At the HSE06 hybrid DFT level, ordered Sr₀.₅Ca₁.₅Zn [P4mm, #99] shows a density of states within about 0.4 eV of the Fermi energy of 0.673 states/eV per atom. According to HSE06 hybrid DFT, Oᵢ× in Ba₂CuN₂ [I4/mmm, #139] (periodic cell with 25 atoms) has a density of states within about 0.4 eV of the Fermi energy of 0.471 states/eV per atom. According to HISS, Sn_Ni in L10 NiFe [P4/mmm, #123] (Sn doping level: 25%) has a density of states within about 0.4 eV of the Fermi energy of 0.339 states/eV per atom, a spin polarization near the Fermi level of -34.42 %, a net μ_spin per cell of 13.63 Bohr magnetons and a highest spin moment of any atom of 3.238 Bohr magnetons. At the HISS level, NbPd14Zn [P4/mmm] (remark: doubtful: the average over energy may be far from the value at the Fermi level itself, and can even change the other way) shows a density of states within about 0.4 eV of the Fermi energy of 0.501 states/eV per atom. According to r2SCAN+rVV10, Sc_Ni× in Sc₃NiCu₂ [Cmmm, #65] (periodic cell with 24 atoms) has a density of states within about 0.4 eV of the Fermi energy of 0.725 states/eV per atom. At the DFT-LDA level, Ag₉Cu₃Sn₄ [Pm, #6] (remark: doubtful: the k-mesh, or the interpolation on it, may be too coarse) shows a density of states within about 0.4 eV of the Fermi energy of 0.293 states/eV per atom. At the TASK level, V_Te× (6-fold site) in Te₃As₄ [R3̄m, #166] (periodic cell with 49 atoms) shows a density of states within about 0.4 eV of the Fermi energy of 0.327 states/eV per atom. At the r2SCAN meta-GGA level, Pt_Ge× in ordered Pt₂Ge₀.₅Si₀.₅ [P4/mmm, #123] (periodic cell with 24 atoms) shows a density of states within about 0.4 eV of the Fermi energy of 0.369 states/eV per atom. According to r2SCAN meta-GGA, BaAgSn [P4/nmm, #129] has a density of states within about 0.4 eV of the Fermi energy of 0.619 states/eV per atom. At the SOGGA level, Ti2ZnO [P21/m] shows a density of states within about 0.4 eV of the Fermi energy of 0.693 states/eV per atom. According to TM, W_Zr× in ZrWTi₃C₅ [R3m, #160] (periodic cell with 40 atoms) has a density of states within about 0.4 eV of the Fermi energy of 0.294 states/eV per atom. At the rMS-RPBEl level, F_N (next to 3 Mo and 2 Zr) in ZrMoN₂ [P6̄m2, #187] (1/16 substitution) shows a density of states within about 0.4 eV of the Fermi energy of 0.407 states/eV per atom.